- beta-K2SO4-type barium orthosilicate: r2SCAN meta-GGA density 5.44 g/cm³, energy above competing phases -76 meV/atom, cohesive energy 6.14 eV/atom; vs experiment: density 5.48 g/cm³ (Eu2+-activated phosphor)
- monoclinic Cu(BF4)F (space group P21/c, monoclinic): r2SCAN meta-GGA density 3.20 g/cm³, energy above competing phases 19 meV/atom, cohesive energy 4.58 eV/atom
- triclinic InZr2TaO8 (space group P-1, triclinic): r2SCAN meta-GGA density 7.56 g/cm³, cohesive energy 6.84 eV/atom
- orthorhombic Mg2Nb11Sb3 (space group Pmm2, orthorhombic): r²SCAN+rVV10 density 8.10 g/cm³, energy above competing phases 163 meV/atom, cohesive energy 5.53 eV/atom, states at Fermi level 0.96 per eV per atom